{"formula": "Li3FeO4", "sg": "P2/c, monoclinic", "xc": "r²SCAN+U", "maximum local magnetic moment [μB]": 2.56, "magnetic polarization J [T]": 0.00, "magnetic energy difference ΔE = E_other − EFM (lowest-energy other order) [meV per magnetic atom]": -21.8}
{"formula": "Zr6Co23", "sg": "Fm-3m, cubic", "xc": "DFT-r2SCAN", "remark": "the magnetic order is undecided", "maximum local magnetic moment [μB]": 2.15, "magnetic polarization J [T]": 1.02, "modulus of the electron spin polarization P(EF) [%]": 23}
{"formula": "NaEuO2", "sg": "R-3m, rhombohedral", "xc": "DFT-r2SCAN", "remark": "the magnetic order is undecided", "maximum local magnetic moment [μB]": 5.98, "magnetic polarization J [T]": 1.21, "magnetic energy difference ΔE = E_other − EFM (lowest-energy other order) [meV per magnetic atom]": 0.0}
{"formula": "AgCo2F6", "sg": "P1, triclinic", "xc": "r²SCAN+U", "maximum local magnetic moment [μB]": 3.10, "magnetic polarization J [T]": 0.10, "magnetic energy difference ΔE = E_other − EFM (lowest-energy other order) [meV per magnetic atom]": -91}